Simulation summary

When the reaction GeH4 → GeH3* + H* on amorphous Al2O3 with 7.2 OH per nm² (1.11 nm² cell) is calculated with r2SCAN+rVV10 (remark: one patch of a glass that a learned potential made; the slab has a lower form), the d_Ge-O (new bond, product state) is 1.89 Å and the d_H-Al (new bond, product state) is 1.60 Å.
When the etch step (*Si)2(*SiH)Ge(OH) + H2O(g) → (*Si)2Ge(OH)2 + *SiH2 (H2O breaking the Ge-Si dimer bond) on Si0.5Ge0.5(100)-(2×1), with one H on each dimer atom (at the Ge that starts bonded to O at 1.81, Si at 2.40, Si at 2.42 and Si at 2.46 Å, whose 2.46 Å bond breaks, 1.22 nm² cell) is calculated with r2SCAN+rVV10 (remark: one random arrangement of the alloy), the length of the new germanium–oxygen bond in the reaction product is 1.80 Å and the length of the new silicon–hydrogen bond in the reaction product is 1.48 Å.